First-principles data

Task: estimate the ωB97M-V without VV10//ωB97X-D3(BJ) result for gaseous ZnCl(OH) (name: chloro(hydroxo)zinc).
Answer: total dipole moment 1.60 D